First-principles data

Crystal, Method, Theoretical band gap [eV]
orthorhombic LaTaO4, r2SCANh, 4.68